## SnSiO3 (P2/c)
r²SCAN results
E_f: -2.34 eV atom⁻¹

## Gd2ZrO5 (Cmcm)
r²SCAN results
E_f: -3.72 eV atom⁻¹

## Pd8Zr33N30 (R32)
r²SCAN results
E_f: -1.70 eV atom⁻¹

## Sc4CuAl7 (R-3m)
r²SCAN results
E_f: -0.53 eV atom⁻¹

## LiCuSi2B12 (P-1)
r²SCAN results
E_f: -0.10 eV atom⁻¹

## Y3C4I2 (P2/c)
rev-vdW-DF2 results
E_f: -0.72 eV atom⁻¹

## AlTi15O32 (Cmmm)
r²SCAN results
E_f: -3.27 eV atom⁻¹

## Zn15Sn16GeAs8P24 (P1)
r2SCANh results
E_f: -0.24 eV atom⁻¹